First-principles data

Q: What does EAM (force field) give for Mo2Ag2Cu [I4mm] (at 4 GPa) (remark: doubtful: it relaxed to a cell whose proportions differ from the given one's by over 8%)?
A: The volume is 15.9 Å³ per atom.